Computed values

Sc in place of Al paired with O in place of N at the 180° domain wall on (21-30) in wurtzite AlN, an IDB* with a kink every 2½ cells, whose step moves those kinks, charge +1, defect at (0.333, 0.667, 0) and (0.333, 0.667, 0.5) of the non-polar parent's cell, one defect per 82 Å² of wall / r2SCAN+rVV10 (remark: not checked against measurements) / domain-wall propagation barrier in the absence of the defect, at equal wall area: 1.025 eV
aqueous reaction CH3C(O)OOH + H8Si4 (SMILES [SiH2]1[SiH2][SiH2][SiH2]1) → CH3COOH + H8OSi4 (SMILES O1[SiH2][SiH2][SiH2][SiH2]1), undissociated solutes at 1 mol L⁻¹ in pure water, no explicit solvent molecules / PBE0-D3(BJ)/SMD//B3LYP-D4 (remark: checked against only a few measurements) / G(products) − G(reactants) at 25 °C: -494.6 kJ mol⁻¹
Mo at the Σ5 (210)[001] symmetric tilt grain boundary in fcc Cu, one solute atom per 0.86 nm² / r2SCAN (remark: only its sign was checked against measurements) / change in ideal work of separation per segregant atom, Rice-Wang thermodynamic model, segregant at its most favourable site on either fracture surface (negative if embrittling): -0.04 eV / change in ideal work of separation per area, solute in its most stable free-surface site on either side: -0.01 J/m²
amorphous In-Ga-Zn oxide (In:Ga:Zn = 1:2:1), Zn atom (bonded to 3 O at 1.88 to 1.96 Å), defect-free, quenched sample 3 / LAK on r2SCAN geometries (remark: such values missed their lab check; a learned potential made the glass) / C_Q (e²qQ/h) of ⁶⁷Zn: 50.8 MHz
MoN(PF<sub>3</sub>)* → Mo(PF<sub>3</sub>)* + N* on the Mo/N-terminated β-Mo<sub>2</sub>N(001) surface / rev-vdW-DF2 (remark: this method puts whole depositions too far uphill) / reaction energy for separately adsorbed reactants and products: 0.32 eV
gaseous OsO2, name: osmium dioxide / ωB97X-D3(BJ) / energy of zero-point vibrations: 0.144 eV
transition state for the gas-phase protolysis reaction SiHCl3 + (CH3)2NNH2 → SiCl3NHN(CH3)2 + H2, on the S = 0 spin surface / ωB97X-D3(BJ) / incipient H–H bond length: 1.06 Å / Mayer bond index of the incipient H–H bond: 0.42
pair of neutral Mn atoms in vacuum, lowest-energy state found, with respect to the isolated atoms / scalar-relativistic MP2 (remark: not checked against measurements; far from CCSD(T), as second order isn't enough) / pair interaction energy at an interatomic distance of 1.6 Å: -8.684 eV
gaseous AsO(OH)2, name: dihydroxooxoarsenic / binary-encounter-Bethe (BEB) theory on Hartree-Fock orbitals with an ωB97M-V threshold (remark: not checked against measurements; its ionization threshold is unsure) / total ionisation cross section σ<sub>ion</sub> for 12 eV electrons: 0.120 Å² / total ionisation cross section σ<sub>ion</sub> for 15 eV electrons: 0.461 Å² / total ionisation cross section σ<sub>ion</sub> for 20 eV electrons: 1.70 Å² / total ionisation cross section σ<sub>ion</sub> for 30 eV electrons: 4.08 Å² / total ionisation cross section σ<sub>ion</sub> for 50 eV electrons: 6.40 Å² / total ionisation cross section σ<sub>ion</sub> for 70 eV electrons: 7.21 Å²
single Rh atom on freestanding monolayer 1H-MoSe<sub>2</sub> with a V_Mo defect / r2SCAN+rVV10 (remark: this method missed its lab check) / depth of the deepest binding site below the free-atom energy (positive if bound): 8.90 eV / transition-state energy for penetration relative to the free atom: -4.76 eV / lowest-energy-site energy with respect to bulk rhodium: -3.11 eV / E<sub>f</sub> of the penetration transition state (μ_Rh = bulk Rh): 1.03 eV / energy of the lowest-energy site referenced to the adatom on the pristine sheet: -6.20 eV / transition-state energy for passing through the sheet, relative to an adatom on the pristine sheet: -2.06 eV
gaseous SbH2(NCO), name: dihydrido(isocyanato)antimony / ωB97M-V without VV10//ωB97X-D3(BJ) (remark: not checked against measurements) / rotationally averaged electronic polarisability in the static limit: 9.51 Å³
carbon-bridged OSG (SiCOH) with bridging CH<sub>2</sub>:O = 1:3 (model Si<sub>32</sub>C<sub>16</sub>O<sub>48</sub>H<sub>32</sub>), one CH4 molecule, at the bottleneck of one cell, ring of 11 Si, 5 C and 6 O atoms, centered 1.43 Å from the nearest atom of the unperturbed glass, shortest contact H–H 1.79 Å / PBE0-D3(BJ) on r2SCAN+rVV10 geometries (remark: not checked against measurements; the glass is a bond-switching model) / permeation activation energy E<sub>P</sub> (maximum along the most favorable pathway through the glass, measured from the free gas): 1.29 eV / percolation barrier for diffusion through the glass, measured from the deepest site: 1.64 eV
clean AlN(0001) with a 2×2 Al-adatom reconstruction, reaction GaCl(g) → GaCl* (adsorption of a growth species), lateral cell area of 1.00 nm² / rev-vdW-DF2//r2SCAN+rVV10 (remark: not checked against measurements; includes a rearrangement of the surface) / energy of adsorption (negative when energetically favourable): -2.09 eV
the gas-phase dissociation SnOF → SnF + O / PBE0-D3(BJ)//ωB97X-D3(BJ) (remark: not checked against measurements) / D_0: 3.40 eV
the gas-phase dissociation Ga(SiH3)2⁺ → Ga(SiH3) + SiH3⁺ / ωB97M-V//ωB97X-D3(BJ) (remark: not checked against measurements) / dissociation energy at 0 K: 3.24 eV
freestanding ZnO thin film with (0001) orientation and 6 cation layers derived from the wurtzite structure (P63mc), adsorption of NH<sub>2</sub>⁻ at the positive polar face and H⁺ at the opposite face, each at an areal density of 2 per 36 Å², 2×2 cell / r2SCAN+rVV10 (remark: not checked against measurements) / average bond length in cation layer 1 from the positive polar surface: 2.016 Å / average bond length in cation layer 2 from the positive polar surface: 1.975 Å / average bond length in cation layer 3 from the positive polar surface: 1.972 Å / average bond length in cation layer 4 from the positive polar surface: 1.971 Å / average bond length in cation layer 5 from the positive polar surface: 1.972 Å / average bond length in cation layer 6 from the positive polar surface: 1.956 Å